First-principles data

PBEsol against the same structure predicts that Na3POS3 (R3m, #160) (compare: structure) has a PBEsol energy relative to the lower-energy structure in its trial report of 17 meV atom⁻¹.
PBEsol against the same structure predicts that beta-Li3N (compare: structure) has a PBEsol energy relative to the lower-energy structure in its trial report of 0.0 meV atom⁻¹.
PBEsol against the same structure predicts that Ti2ZnN MAX phase (compare: structure) has a PBEsol energy relative to the lower-energy structure in its trial report of 42 meV atom⁻¹.
PBEsol against the same structure gives rhombohedral ZnIn2S4 (R3m) (compare: structure) a PBEsol energy relative to the lower-energy structure in its trial report of 64 meV atom⁻¹.